First-principles data

At the PET-OMAD-S (machine-learned potential) level, Sr2TiNbSe6 (P-3m1) shows an elastic constant C11 of 68.64 GPa, an elastic constant C12 of 51.14 GPa, an elastic constant C13 of 23.12 GPa, an elastic constant C33 of 91.86 GPa and an elastic constant C44 of -22.36 GPa.

At the MACE-MPA-0 (machine-learned potential) level, NbTi₂O₆ (niobium titanium oxide) (#164) shows an elastic constant C11 of 308.8 GPa, an elastic constant C12 of 147.4 GPa, an elastic constant C13 of 203.3 GPa, an elastic constant C33 of 249.6 GPa and an elastic constant C44 of 129.7 GPa.

According to DFT-PBE, Co (#229) (remark: doubtful: the cell is unstable against strain in DFT) has an elastic constant C11 of 181.2 GPa, an elastic constant C12 of 208.0 GPa and an elastic constant C44 of 130.3 GPa.

At the DFT-PBE level, KRbCd₂O₃ (potassium rubidium cadmium oxide) (#166) shows an elastic constant C11 of 47.41 GPa, an elastic constant C12 of 28.84 GPa, an elastic constant C13 of -10.21 GPa, an elastic constant C33 of 18.64 GPa and an elastic constant C44 of 0.63 GPa.

According to PBE+D3(BJ), ZnSnO₂ (zinc tin oxide) (#99) (remark: doubtful: the cell is unstable against strain in DFT) has an elastic constant C11 of 90.59 GPa, an elastic constant C12 of 84.07 GPa, an elastic constant C13 of 9.24 GPa, an elastic constant C33 of 20.16 GPa and an elastic constant C44 of -5.25 GPa.

At the MACE-MPA-0 (machine-learned potential) level, WSiO4 (F-43m) shows an elastic constant C11 of 69.94 GPa, an elastic constant C12 of 84.80 GPa and an elastic constant C44 of -13.32 GPa.

According to SevenNet-0 (machine-learned potential), PdPtS₂ (palladium platinum sulfide) (#164) (remark: doubtful: the cell is unstable against strain in DFT) has an elastic constant C11 of 111.9 GPa, an elastic constant C12 of 145.0 GPa, an elastic constant C13 of 119.6 GPa, an elastic constant C33 of 247.2 GPa and an elastic constant C44 of -36.47 GPa.

According to MACE-MPA-0 (machine-learned potential), ordered TiHg₀.₅Cd₀.₅ (#225) has an elastic constant C11 of 93.20 GPa, an elastic constant C12 of 97.58 GPa and an elastic constant C44 of 75.00 GPa.